With DFT (r2SCAN), we obtain for In₄GaAl₂As₇ (R3m, no. 160) a theoretical widest gap in the density of states around EF of 0.368 eV and a theoretical HOMO-LUMO gap of 0.368 eV.